Calculated properties

Formula, Case, Method, Remark, log stability constant (log₁₀ K) at 25 °C
ligand exchange [Cu(H2O)6]²⁺ + CH3S⁻ ⇄ [Cu(CH3S)(H2O)4]⁺ + 2 H2O in aqueous medium, "ligand, in any protonation state: methanethiolate", PBE0-D3(BJ)/SMD//B3LYP-D4 with no outer waters, the same calculation in ωB97M-V/SMD missed its lab check; the method's mean absolute error on like measurements is 8.8 log units, 23.0